Crystal	Space group	Theory	Remark	Lowest zone-center optical phonon frequency (negative if imaginary) [1/cm]
Zr$_2$Hf$_3$SSe$_9$	Cm, No. 8	PET-OMat-S+D3(BJ) (machine-learned potential)	-	35.96
TiMnO4	P2/c	GGA-PBEsol	not the ground state	152.3
ScYSe$_2$	P-3m1, No. 164	PET-OMat-S (machine-learned potential)	-	145.9
Au2RbAsS4	I222, no. 23	PET-OMAD-S+D3(BJ) (machine-learned potential)	doubtful: it relaxed to a cell whose proportions differ from the given one's by over 8%	19.86
Sc2HfRu3	P4/mmm	MACE-MPA-0 (machine-learned potential)	-	77.13
IrTiP	P-62m, No. 189	GGA-PBEsol	-	69.72
CaPtAl	Pbcm	GGA-PBEsol	-	57.95
MoTi$_2$Sb	P4/mmm, No. 123	GGA-PBEsol	-	134.0
Zn$_2$RhBa	R3m, No. 160	PET-OMat-S (machine-learned potential)	-	42.69
K$_5$H$_3$F$_2$	C2/m, No. 12	SevenNet-0+D3(BJ) (machine-learned potential)	-	77.48
W5Ag	Cmmm	GGA-PBEsol	-	52.09
Nb$_7$Ta$_2$	C2/m, No. 12	GGA-PBEsol	-	79.31
SnHgSe	P3m1, No. 156	GGA-PBEsol	-	71.02
MgScNi	P-62m	GGA-PBEsol	-	100.2
Fe2CoPt	I-4m2	GGA-PBEsol	-	157.2
RhIrW	P2$_1$/m, No. 11	MACE-MPA-0 (machine-learned potential)	-	115.2
BiGdO$_4$	P2$_1$/c, No. 14	SevenNet-l3i5 (machine-learned potential)	-	57.79
Zn$_2$AgBa	R-3m, No. 166	GGA-PBEsol	-	50.30
WNbTa$_2$C$_3$	R3m, No. 160	PET-MAD-S 1.6 (machine-learned potential)	-	56.71
ordered GaP$_{0.2}$Sb$_{0.8}$	Imm2, No. 44	GGA-PBEsol	-	46.30
Zn$_2$Ag$_3$La	P6$_3$/mmc, No. 194	GGA-PBEsol	-	29.03
SnCoTcTi	F-43m, No. 216	MACE-MPA-0 (machine-learned potential)	-	206.3
SnGaAu$_3$	P2$_1$/m, No. 11	GGA-PBEsol	-	17.36
WTa$_4$C$_5$	I4/mmm, No. 139	GGA-PBEsol	-	90.92